Q: What does r2SCAN+rVV10 give for Ge$_2$PtSe$_6$ (C2/m)?
A: The density is 6.627 g/cm³, the mean distance to the nearest neighbour is 2.506 Å, the lattice constant a is 13.44 Å, the lattice constant b is 3.643 Å, the lattice constant c is 8.685 Å and the β of the conventional cell is 106.4 °.

Q: What does r2SCAN+SOC give for Na$_2$CaSnBr$_6$ (R3) (remark: doubtful)?
A: The hole mass (harmonic mean over directions) is 3.971 m_e.